Calculated properties

With r²SCAN+rVV10, we obtain for In4 S2 Te3 (space group C2/m) a bulk modulus of 45 GPa.

With r²SCAN, we obtain for K1 Na8 Tl4 (space group I4/mmm) a bulk modulus of 15 GPa.

Calculations on TlSe-type thallium indium disulfide with r²SCAN+rVV10 yield a bulk modulus of 35 GPa.

Calculations on Cr1 Ge1 Li1 O4 (space group Imma) with r²SCAN yield a bulk modulus of 150 GPa.

Calculations on La4 Sb2 Te1 (space group I4/mmm) with r²SCAN+rVV10 yield a bulk modulus of 57 GPa.

Calculations on Ba8 Ga1 In2 (space group P-1) with GGA-PBEsol yield a bulk modulus of 15 GPa.

With r²SCAN, we obtain for Ga3 Mg3 Zn1 (space group C2/m) a bulk modulus of 59 GPa.

With r²SCAN, we obtain for Cr4 Li1 Mg1 Se8 (space group F-43m) a bulk modulus of 62 GPa.